Calculated properties

bare Cu(111), methoxo(methyl)bis(methylcyclopentadienyl)hafnium adsorbed on a full inhibitor layer of 3-hexyne (bound by hexyne → C6H9* + ½ H2; 2.7 per nm²), 1.48 nm² cell | r2SCAN+rVV10 (remark: not checked against measurements) | non-dissociative adsorption energy (negative if bound): -0.72 eV
Gd,F-codoped t-Hf<sub>0.5</sub>Zr<sub>0.5</sub>O<sub>2</sub> (P42/nmc) with 3.12% Gd on the cation sublattice and 1.56% F on the anion sublattice, fully relaxed, single Zr<sub>16</sub>Hf<sub>15</sub>GdO<sub>63</sub>F SQS | HSE06 (remark: not checked against measurements) | mean high-frequency relative permittivity: 4.55
NF<sub>3</sub> adsorption on clean Ia-3 Y<sub>2</sub>O<sub>3</sub>(111), associative (non-dissociative) adsorption at 0.52 nm⁻² | r2SCAN+rVV10 (remark: at best metastable, as a reacted form is lower in r2SCAN+rVV10) | net Bader charge of the adsorbate: -0.04 e | adsorption-induced vacuum level shift: -0.13 eV
wurtzite GaN with Sc on 41.7% of the cation sites, (0001) film at 0% biaxial strain, one quasi-random Ga28Sc20N48 cell | r2SCAN (remark: not checked against measurements) | √(C<sub>33</sub>^D/ρ): 6.93 km/s